rev-vdW-DF2 gives lithium metaarsenite in P4mm, no. 99 a lowest q = 0 optical phonon frequency ν_opt (minus sign if imaginary) of -131.2 cm-1.
PBE gives ScGe2TaO6 in Fm-3m, no. 225 a lowest q = 0 optical phonon frequency ν_opt (minus sign if imaginary) of -252.6 cm-1.
PBEsol predicts that TaNbSb2 in Imm2 has a lowest q = 0 optical phonon frequency ν_opt (minus sign if imaginary) of 107.5 cm-1.
r²SCAN predicts that 2H-ScCuO2 has a lowest q = 0 optical phonon frequency ν_opt (minus sign if imaginary) of 54.55 cm-1, a relative permittivity εr (electronic contribution, averaged over directions) of 5.503, a n_avg (long-wavelength limit, mean over directions) of 2.346 and a linear birefringence (e-ray index minus o-ray index) of -0.188.
LDA gives MoSeTe in P-6m2, no. 187 (+1.2% biaxial strain in the (0001) plane) a lowest q = 0 optical phonon frequency ν_opt (minus sign if imaginary) of 30.62 cm-1.
PBE predicts that the gallium aluminum arsenide Ga2Al3As5 in I-4m2, no. 119 (+1.6% biaxial strain in the (001) plane, other dimensions held) has a lowest q = 0 optical phonon frequency ν_opt (minus sign if imaginary) of 58.27 cm-1.
PBEsol gives hcp ruthenium metal (-1% biaxial strain in the (0001) plane) a lowest q = 0 optical phonon frequency ν_opt (minus sign if imaginary) of 196.9 cm-1.
PET-OMAD-S (machine-learned potential) gives Nb6AlP in Pm-3 a lowest q = 0 optical phonon frequency ν_opt (minus sign if imaginary) of 91.86 cm-1.
LDA predicts that a free-standing 2D crystal of BiSbS3 (+1.6% biaxial strain in its plane) has a lowest q = 0 optical phonon frequency ν_opt (minus sign if imaginary) of 51.10 cm-1.
PBE predicts that sodium yttrium tetrafluoride in R-3m, no. 166 (+1.5% uniaxial strain along [0001], other dimensions held) (remark: doubtful) has a lowest q = 0 optical phonon frequency ν_opt (minus sign if imaginary) of 88.51 cm-1.
PET-OMat-S (machine-learned potential) gives the magnesium copper tungsten oxide MgCuW2O8 in P2, no. 3 a lowest q = 0 optical phonon frequency ν_opt (minus sign if imaginary) of 100.3 cm-1.
r²SCAN gives mercuric sulfide in P6_3mc, no. 186 a lowest q = 0 optical phonon frequency ν_opt (minus sign if imaginary) of 20.88 cm-1.
SevenNet-l3i5 (machine-learned potential) predicts that Cs2Pt3S2Se2 in Fmm2 (+1.5% uniaxial strain along [100]) has a lowest q = 0 optical phonon frequency ν_opt (minus sign if imaginary) of 34.82 cm-1.
PBEsol gives the potassium lanthanum telluride KLaTe2 in R-3m, no. 166 a lowest q = 0 optical phonon frequency ν_opt (minus sign if imaginary) of 87.91 cm-1, a relative permittivity εr (electronic contribution, averaged over directions) of 6.466, a n_avg (long-wavelength limit, mean over directions) of 2.543 and a linear birefringence (e-ray index minus o-ray index) of -0.428.
RPBE gives zinc-blende indium(III) phosphide (+1.5% biaxial strain in the (001) plane) a lowest q = 0 optical phonon frequency ν_opt (minus sign if imaginary) of 267.4 cm-1.
SevenNet-0 (machine-learned potential) gives PdNiGeSi in Pm a lowest q = 0 optical phonon frequency ν_opt (minus sign if imaginary) of 79.33 cm-1.